Simulation summary

Formula & Symmetry & Case & Functional & Remark & Result \\
\hline
the reaction cyclo[CH2CH2CH2CH2CH2CH]* → cyclo[CH2CH2CH2CH2CHCH]* + H* on Al/Ru-terminated RuAl(110) & - & - & harmonic transition-state theory on RPBE//rev-vdW-DF2 & - & 200 °C forward rate constant, log10(k/s⁻¹) 12.9; 300 °C forward rate constant, log10(k/s⁻¹) 12.9; 400 °C forward rate constant, log10(k/s⁻¹) 13.0; log10 of the site-normalized backward rate constant in s⁻¹ at unit coverages, 300 °C 7.0 \\
short-circuited TiN(111)/Al0.67Sc0.33N(0001)/TiN(111) capacitor with a wurtzite film and Ti-terminated electrodes & - & 8 cation planes thick, ordered alloy with zigzag chains of the rarer cation, rock-salt TiN strained to fit the film, single domain, with In in place of all the outermost cations at its top interface, polarized toward the top interface, planes counted from the interface that the polarization points away from & r2SCAN+rVV10 & not checked against measurements; the electrode is strained by up to 5.6%; an interface reacted & out-of-plane polar offset Δz(cation–anion) at cation plane 1 0.62 Å; out-of-plane polar offset Δz(cation–anion) at cation plane 2 0.51 Å; out-of-plane polar offset Δz(cation–anion) at cation plane 3 0.52 Å; out-of-plane polar offset Δz(cation–anion) at cation plane 4 0.52 Å; out-of-plane polar offset Δz(cation–anion) at cation plane 5 0.52 Å; out-of-plane polar offset Δz(cation–anion) at cation plane 6 0.51 Å \\
RhSi & Pnma & Os migration by the vacancy mechanism, on Rh's site, paired with a vacancy of Rh, axes b < a < c & optB86b-vdW on r2SCAN geometries & not checked against measurements; activation energies built on it missed their lab check & migration barrier Em (∥ [010]) 3.13 eV; upper bound on the migration barrier within the (001) plane 3.14 eV; upper bound on the 3D migration barrier 3.90 eV; highest saddle-point energy for solute jumps, relative to the most stable solute–vacancy pair 3.13 eV \\
the gas-phase protolysis Ta(N(CH3)2)5 + H2O2 → Ta(N(CH3)2)4(OOH) + HN(CH3)2 & - & - & ωB97X-D3(BJ) & - & new Ta–O bond length in the first product 2.02 Å; MBO(Ta–O) for the new bond in the first product 1.14; Hirshfeld partial charge on the Ta atom of the first product 0.71 e; new H–N bond length in the second product 1.01 Å; Mayer bond order of the new H-N bond in the second product 0.98 \\
the reaction Hf(NH3)(Cp)* → Hf(Cp)* + NH3* on Hf/N-terminated HfN(100) & - & - & rev-vdW-DF2 & this method puts whole depositions too far uphill & reaction energy with each species adsorbed separately -0.23 eV \\
Cu & Fm-3m & randomly placed Ge atoms on Cu sites, 2.9 per 100 lattice sites & r2SCAN on PBEsol geometries & - & DOS at EF 0.29 states/(eV atom) \\
a-InZnO (In:Zn = 1:5) & - & Zn atom (neighbours O at 1.94, 2.00 and 2.01 Å; H at 1.74 Å; nearest metal Zn at 2.74 Å; 1.74 Å from the defect) at an O vacancy holding one H (charge +1; as H on metal; the missing O was bonded to 2 In and 1 Zn; nearest metals Zn at 2.0 Å, In at 2.1 Å, In at 2.5 Å, Zn at 2.8 Å and Zn at 3.2 Å) & r2SCAN meta-GGA & such values missed their lab check; a learned potential made the glass & ⁶⁷Zn C_Q 11.6 MHz; electric field gradient asymmetry parameter 0.76 \\
a-InZnO (In:Zn = 1:2) & - & Zn atom (bonded to 4 O at 1.95 to 1.99 Å), melt-quench model no. 4, without defects & r2SCAN with semicore states & such values missed their lab check; a learned potential made the glass & ⁶⁷Zn C_Q 8.1 MHz \\
Ruddlesden-Popper-type Sr4Hf3O10 & - & P21/c phase, (001) film, biaxial strain of -2% & r2SCAN+rVV10 & not checked against measurements; the Ruddlesden-Popper cell can't hold tilts that may lower it & O character of the VBM 0.93; Hf character of the VBM 0.06; fractional contribution of hafnium to the conduction band edge 0.71; fractional contribution of strontium to the conduction band edge 0.22; fractional contribution of oxygen to the conduction band edge 0.07 \\
Al2O3 on arsenic-terminated (001) In0.5Ga0.5As & - & As atom (bonded to 1 Ga at 2.45 Å, 1 Al at 2.66 Å and 1 In at 2.67 Å; 1.6 Å from the defect's centre; 0.7 Å into the In0.5Ga0.5As from the interface) at an As dangling bond (backed by one Al, one Ga and one In) with added F (charge -1; spin moment 1 μB; 0.3 Å into the In0.5Ga0.5As from the interface) in a stack & HSE06 ΔSCF & atoms' shifts narrowly missed their lab check; one small model of the interface; the alloy is an ordered stand-in; the mean of any spin-split line; the passivant doesn't stay bonded at the defect; the defect has rebonded away from its first site & XPS binding-energy shift of As 3d from the same atom's defect-free value -1.52 eV \\
gas-phase oxidative addition Ir(acac)(COD) + SiH2Cl2 → Ir(SiH2Cl)(acac)(COD)Cl & - & acac: acetylacetonate, cod: 1,5-cyclooctadiene & ωB97M-V//ωB97X-D3(BJ) & this method missed its lab check on activation energies & enthalpy of the singlet transition state relative to the separated reactants at 298 K 34.7 kJ mol⁻¹ \\
O elimination from adsorbed IrO(cod), giving Ir(cod)* and O*, on Ir(100) & - & cod: 1,5-cyclooctadiene & r2SCAN+rVV10//rev-vdW-DF2 & this method puts whole depositions too far uphill & reaction energy with each species adsorbed separately -0.38 eV \\
In-Ga-Zn oxide (amorphous, 2:3:1 metal atomic ratio) & - & Ga atom (bonded to 5 O; 3.75 Å from the defect) at an O vacancy holding two H (charge 0; as two H on metals; the missing O was bonded to 1 In and 2 Ga; nearest metals Ga at 1.8 Å, In at 2.2 Å, Ga at 2.4 Å, Ga at 3.4 Å and Ga at 3.8 Å) & HSE06 on r2SCAN geometries & such values missed their lab check; a learned potential made the glass & ⁷¹Ga C_Q -10.7 MHz \\
bare θ-TaN(0001), ending in Ta & - & surface Ta atom (bonded to 3 N, and to O and C of the adsorbate; level with the adsorbate-free surface's top heavy atom; Ta-N 2.22 to 2.26 Å, Ta-adsorbate O 2.22 Å, Ta-adsorbate C 2.25 Å) beside reacted acetic acid (split into C2H3O (on Ta), O (on Ta) and H (on Ta)), coverage 1.12 × 10¹⁴ cm⁻² & RPBE ΔSCF on r2SCAN+rVV10 geometries & its lab check passed, but had no case like this; the surface is metastable, as it has a lower form; its calibration, in a metal, may not carry over; other products may be lower & EB(Ta 4f7/2) (EF = 0, calibrated to one experimental line) 22.81 eV \\
the reaction CH2NH2* → CH2* + NH2* on Pt(111) & - & - & r2SCAN+rVV10//rev-vdW-DF2 & the same calculation in rev-vdW-DF2 missed its lab check & forward barrier Ea,fwd, referenced to the adsorbed reactant 1.98 eV \\
C-type Y2O3 & - & Ge at the Y position (Ge_Y), 6-fold O-coordinated Y site, mean distance 2.28 Å, total magnetic moment 0 μB for q = -1 and 1 μB for q = -2, metastable configuration for q = -1 & DD-r2SCAN & one vibration describes it poorly; the carrier changes its orbital on the way; from an extrapolated curve; such barriers missed their lab check, and real ones can be far lower & classical barrier to electron trapping by the defect in charge state -1, from configuration-coordinate curves 0.04 eV \\